First-principles data

Crystal, Symmetry, System, Method, Result
Ba3MgO, "Pm-3m, #221", (001) plane strained biaxially by -1%, SevenNet-0 (machine-learned potential), "energy relative to the unstrained cell 0.983 meV/atom; mean in-plane stress, positive in tension -0.444 GPa"
HP3-silicon(IV) sulfide, -, "biaxially strained by +1.6% in the (110) plane, cell otherwise fixed", r2SCAN, mean distance to the nearest neighbour 2.141 Å; shortest distance from S to its first shell of neighbours 2.141 Å; longest distance from S to its first shell of neighbours 2.142 Å
RhPt3, P4/mmm, -, r²SCAN+SOC, density of states within about 0.2 eV of the Fermi level 1.694 states/eV per atom
AuZn3, Pm-3m, -, r2SCAN, density 11.01 g/cm³; mean distance to the nearest neighbour 2.757 Å; lattice constant a 3.899 Å; mean distance from the Zn site to its 12 nearest neighbours 2.757 Å
CsRbHCl, "R3m, #160", -, vdW-DF3-opt1, volume 32.6 Å³ per atom
InAl5, "P4/mmm, #123", -, PET-OMAD-S (machine-learned potential), bulk modulus 66 GPa
BeHg3Te4, "I-42m, #121", -, PBEsol, volume 30.9 Å³ per atom
PbZn3S4, "P-43m, #215", -, r2SCAN, hole mass (harmonic mean over directions) 0.869 m_e